Simulation summary

| Formula | Symmetry | System | Functional | Conduction band minimum below the vacuum level [eV] | measured |
|---|---|---|---|---|---|
| B1 YN(001) | - | thickness t = 22.1 Å | SCAN | 2.81 | - |
| Mg2PBr(11-20) | R3m | thickness t = 8.5 Å | SCAN | 3.86 | - |
| alpha-Ga2O3(0001) | R-3c | thickness t = 6.7 Å | HSE06@PBE | 3.66 | Ga2O3 (β): electron affinity = 4 eV (bulk) |
| c-BN(110) | - | thickness t = 11.5 Å | HSEsol | 3.74 | BN (cubic, F-43m): electron affinity = -0.3 eV |
| HfPt2Se6 | C2/m | sheet, 1 layer | LDA | 4.76 | - |
| K3SbS4(001) | I-43m | thickness t = 7.7 Å | PBEsol | 3.59 | - |
| 2H-AgCoO2 | P63/mmc | (11-20) surface, 7.1 Å film | r²SCAN | 4.48 | - |
| 2H-SnS2 | P-3m1 | sheet, 1 layer | HSEsol | 5.02 | SnS2 (P-3m1): electron affinity = 4.16 eV (single crystal, 300 K, slight surface contamination, possible band bending, XPS and IPES) |